| formula | symmetry | case | functional | remark | result | observed |
|---|---|---|---|---|---|---|
| MgSnP2O8 | C2/m | (100) in-plane biaxial strain of -1.5%, no out-of-plane cell relaxation | DFT-HSE06 | - | computed lowest direct band-gap energy E_dir 5.114 eV | - |
| Mg2CdTeSe2 | Cc | - | DFT-PBEsol | - | low-frequency dielectric constant 9 | - |
| zinc blende AlN | - | +4.5% [001] uniaxial strain | DFT-r2SCAN | - | density 3.219 g cm⁻³; average nearest-neighbour interatomic distance 1.902 Å; minimum distance from Al to its nearest neighbors 1.902 Å; maximum first-shell bond length around aluminum 1.902 Å; average lateral strain -1.420 % | unstrained AlN (2H, P63mc): density 3.26 g/cm³ |
| V4Co4SiGe3 | P-43m | at 16 GPa | revM11 | - | computed E_gap 6.0 eV | - |
| MgHfN2 | R-3m | - | SevenNet-l3i5 (machine-learned potential) | - | heat of formation -1.5 eV per atom | - |
| Ca2SnTe3 | P-3m1 | - | DFT-r2SCAN | doubtful | CBM effective mass 0.26 mₑ | - |
| CrMoNi8 | P4/m | - | SevenNet-l3i5 (machine-learned potential) | - | shear modulus (VRH average) 72.65 GPa; aggregate Young's modulus Y (VRH) 196.5 GPa; highest phonon frequency at q = 0 for the cell used in the calculation 275.6 cm-1; energy relative to the composition-weighted average of CrNi4 and MoNi4 in their I4/m forms -8.155 meV/atom; Hill-averaged Poisson ratio 0.352; longitudinal wave velocity of the polycrystalline aggregate 5.914 km s⁻¹ | - |
| NaKSe | R-3m | - | DFT-PBEsol | doubtful: two programs disagree under PBEsol | lowest optical phonon frequency at Γ (imaginary shown as negative) -80.17 cm-1 | - |
| BaCdOPo | P6_3mc | - | PBEsol+U | - | V/N 29 A^3/atom | - |
| W2TaMo3 | P2/m | on the lattice of Ti2TaMo3 | DFT-r2SCAN | - | average DOS within approximately ±0.2 eV of the Fermi level 0.401 states/eV per atom; free-carrier plasma energy averaged over all directions 7.045 eV; ρ0λ averaged over transport directions 8.980 10⁻¹⁶ Ω m² | - |
| Y6LuScO2 | Fm-3m | - | SevenNet-l3i5 (machine-learned potential) | - | Debye temperature derived from elastic moduli 265.4 K | - |
| Rb2TeCl4I2 | I4/m | - | DFT-r2SCAN | without LO-TO splitting | maximum zone-center phonon frequency (no LO-TO splitting) 260 cm-1 | - |